Calculated properties

With HSE06-D3(BJ)//r²SCAN+rVV10 with a CCSD(T) cluster correction, we obtain for the reaction SiH3(g) + H* → SiH4(g) (abstraction by a radical) at a surface Sn atom next to Ge on H-covered Ge(001)-2×1 (2.56 nm² cell) (remark: not checked against measurements) a reaction energy (from the separated reactants to the separated products) of -1.21 eV, a reaction energy (from the separated reactants to the adsorbed products, before desorption) of -1.49 eV and a desorption energy of the gaseous product of 0.28 eV.

With r²SCAN+rVV10//rev-vdW-DF2, we obtain for the reaction CpH* → (Cp)* + H* on Rh(100) (remark: not checked against measurements) a reaction energy (each species adsorbed separately) of -0.81 eV.

Calculations on Al(C2H5)3F(a) → Al(C2H5)2F(a) + C2H5(a), RuAl(110), Al/Ru termination with RPBE//rev-vdW-DF2 (remark: this method puts whole depositions too far uphill; a bond is so stretched that an adsorbate may be little more than its pieces) yield a reaction energy (each species adsorbed separately) of -0.77 eV.

With rev-vdW-DF2//r²SCAN+rVV10, we obtain for the etch step (*Ge)3GeH + Cl2(g) → (*Ge)2GeHCl + *GeCl (Cl2 breaking the Ge-Ge back bond) on Ge(111) with a monolayer of H (one on each outermost Ge atom) (periodic slab with a lateral area of 1.25 nm²) (remark: not checked against measurements; a ligand bridges two atoms, which the equation doesn't show; other bonds change too) a reaction energy (from the separated reactants to the product) of -0.90 eV.